Simulation summary

ωB97M-V/SMD//B3LYP-D4 with no outer waters run on [Cr(NH3)3(OH)(H2O)2]²⁺(aq), quartet state, octahedral geometry finished: Cr partial atomic charge (IAO) = 1.50 e, average intrinsic atomic orbital (IAO) charge per ammonia ligand = 0.25 e, OH ligand charge (IAO) = -0.56 e, average IAO charge per water ligand = 0.16 e, q_IAO(most positive H) = 0.443 e, spin population ρs(Cr) = 2.98
ωB97M-V/SMD//B3LYP-D4 with no outer waters run on aqueous [CrF3(H2O)3] complex, quartet state, octahedral geometry (remark: a structure keeps a stray imaginary mode) finished: Cr partial atomic charge (IAO) = 1.61 e, mean q_IAO per F ligand = -0.70 e, average IAO charge per water ligand = 0.16 e, q_IAO(most positive H) = 0.441 e, spin population ρs(Cr) = 2.84
ωB97M-V/SMD//B3LYP-D4 with no outer waters run on [Cr(HPO4)(H2O)5]+ in water, octahedral, quartet, ligand bound by 1 phosphoryl O, protonated at phosphoryl O; ligand, in any protonation state: phosphate finished: Cr partial atomic charge (IAO) = 1.57 e, HPO4 ligand group charge from intrinsic atomic orbital analysis = -1.38 e, average IAO charge per water ligand = 0.16 e, q_IAO(most positive H) = 0.450 e, spin population ρs(Cr) = 2.92
ωB97M-V/SMD//B3LYP-D4 with no outer waters run on aqueous [Cr(OH)2(H2O)3] complex, square pyramidal, quintet finished: Cr partial atomic charge (IAO) = 1.20 e, mean IAO partial charge on the OH ligands = -0.75 e, average IAO charge per water ligand = 0.10 e, q_IAO(most positive H) = 0.432 e, spin population ρs(Cr) = 3.88
ωB97M-V/SMD//B3LYP-D4 with no outer waters run on [CrO2F4]2- (solvent: water), octahedral, spin multiplicity 1 finished: Cr partial atomic charge (IAO) = 1.57 e, mean q_IAO per F ligand = -0.68 e, ⟨q_IAO(O_oxo)⟩ = -0.42 e
ωB97M-V/SMD//B3LYP-D4 with no outer waters run on [Cr(NO3)(H2O)5]²⁺(aq), octahedral, quartet, ligand bound by 1 O; ligand, in any protonation state: nitrate finished: Cr partial atomic charge (IAO) = 1.61 e, NO3 ligand group charge from intrinsic atomic orbital analysis = -0.66 e, average IAO charge per water ligand = 0.21 e, q_IAO(most positive H) = 0.455 e, spin population ρs(Cr) = 2.94